DFT (PBEsol) run on Rb3KZn2Pb2 in No. 6 finished: mean distance from the Zn site to its 2 nearest neighbours = 2.657 Å